At the r2SCAN meta-GGA level, Ba2FeS3 in Pnma shows a mean field temperature of 109 K, a Curie Weiss temperature of -115 K, a magnon bandwidth of 16 meV, a fastest magnon speed of 9.0 km/s and a slowest magnon speed of 1.6 km/s.
According to r2SCAN meta-GGA, BiRu2O6 in P-31m has a mean field temperature of 335 K, a magnon bandwidth of 165 meV and a fastest magnon speed of 15 km/s.